{"compound": "trigonal La2O3(0001) on zircon-type ZrSiO4(100)", "method": "r2SCAN+rVV10 with HSE06 band edges", "valence-band edge of La2O3 above that of ZrSiO4 [eV]": 1.10, "conduction-band edge of La2O3 above that of ZrSiO4 [eV]": -0.115}
{"compound": "cubic GaSb(111)A on rhombohedral Ge4As2Te7(0001)", "method": "r2SCAN+rVV10 with HSE06 band edges", "valence-band edge of GaSb above that of Ge4As2Te7 [eV]": 0.0748, "conduction-band edge of GaSb above that of Ge4As2Te7 [eV]": 0.524}
{"compound": "Pm-3m RbMnF3(100) on F-43m BN(100)", "method": "r2SCAN+rVV10 with HSE06 band edges", "valence-band edge of RbMnF3 above that of BN [eV]": -1.28, "conduction-band edge of RbMnF3 above that of BN [eV]": -1.59}
{"compound": "tetragonal Ba2ZrO4(001) on cubic NbRuSb(100), lattice match 2", "method": "r2SCAN+rVV10 with HSE06 band edges", "valence-band edge of Ba2ZrO4 above that of NbRuSb [eV]": -2.14, "conduction-band edge of Ba2ZrO4 above that of NbRuSb [eV]": 1.47}